{"formula": "bare Ru(0001) versus α-cristobalite SiO2(101) with 4.9 Si-H per nm²", "case": "initial uptake of tricarbonyl(trimethylenemethane)ruthenium with no inhibitor, precursor at 10 Pa", "xc": "transition-state theory on optB88-vdW//r2SCAN+rVV10 (no better than guessing on published processes)", "remark": "r2SCAN+rVV10 missed its lab check on sticking probabilities; first steps on ideal surfaces, not a film's selectivity; this approach missed its lab check on selectivity; uptake on H-terminated cristobalite may be too high; uptake on Ru(0001) may be too high", "log10 of the uptake rate on Ru(0001) over that on H-terminated cristobalite (150 °C)": 18.9, "log10 of the uptake rate on Ru(0001) over that on H-terminated cristobalite (250 °C)": 15.9, "log10 of the uptake rate on Ru(0001) over that on H-terminated cristobalite (350 °C)": 13.8}